{"formula": "tetragonal BaPtSi₃", "sg": "I4mm, no. 107", "case": "neutral vacant Pt site, 25-atom host supercell", "xc": "DFT-r2SCAN", "density of states within about 0.4 eV of the Fermi level [states/eV per atom]": 0.309}
{"formula": "HfTi7Si8", "sg": "Pm", "xc": "DFT-r2SCAN", "density of states within about 0.4 eV of the Fermi level [states/eV per atom]": 0.361}
{"formula": "tetragonal SrPd₂As₂", "sg": "I4/mmm, no. 139", "xc": "DFT-PBEsol", "density of states within about 0.4 eV of the Fermi level [states/eV per atom]": 0.413}
{"formula": "orthorhombic TiAlAs", "sg": "Fdd2, no. 43", "case": "at a (001) biaxial strain of +2.4%, indices referred to the ordered structure's axes", "xc": "DFT-r2SCAN", "density of states within about 0.4 eV of the Fermi level [states/eV per atom]": 0.359}
{"formula": "rhombohedral CsTe₂O₆", "sg": "R-3m, no. 166", "xc": "DFT-r2SCAN", "density of states within about 0.4 eV of the Fermi level [states/eV per atom]": 0.007}
{"formula": "hcp cadmium metal", "case": "(0001) biaxial strain, ε∥ = +2%", "xc": "DFT-PBEsol", "remark": "doubtful", "density of states within about 0.4 eV of the Fermi level [states/eV per atom]": 0.330}
{"formula": "trigonal Cu₂Al₃", "sg": "P-3m1, no. 164", "case": "neutral interstitial C atom, 30-atom host supercell", "xc": "AM05", "density of states within about 0.4 eV of the Fermi level [states/eV per atom]": 0.288}
{"formula": "Ag3Zn3Sn2", "sg": "Pm", "case": "Al substituting for Zn (site 1 of 3), under -0.5% of biaxial strain in the (010) plane (on the ordered crystal's own axes), 16.7% Al", "xc": "DFT (LDA)", "density of states within about 0.4 eV of the Fermi level [states/eV per atom]": 0.305}